hybrid DFT (HSE06) predicts that Sc3Ga (space group Pm-3m) has a mean density of states in a window of roughly ±0.4 eV centred on EF of 1.167 states/eV per atom, a Hill shear modulus of 36.71 GPa, a polycrystalline Young's modulus (Hill) of 93.08 GPa, a C11 of 101.7 GPa, a C12 of 49.36 GPa and a C44 of 46.04 GPa.